Calculated properties

Li<sub>3</sub>Cu<sub>4</sub>NbO<sub>8</sub> (space group C2/m), +2.4% axial strain along [001] at fixed cross-section | DFT-PBEsol | net magnetization: 0.12 Bohr magnetons per atom
NaFeSn<sub>2</sub>O<sub>6</sub> (space group C2/c), -1.6% isotropic strain within the (001) plane | DFT-r2SCAN (remark: not the ground state) | net magnetization: 0.50 Bohr magnetons per atom
Cr2PAs (space group Pmn21), +3% uniaxial strain along [010] | TPSS | net magnetization: 0.50 Bohr magnetons per atom
MnAu2 (space group I4/mmm) | DFT-r2SCAN | net magnetization: 1.40 Bohr magnetons per atom [measured: saturation moment per atom = 1.13 μB (tetragonal, in a saturating field, field-induced ferromagnetic state, fields up to 300 kOe, pulsed-field magnetization)]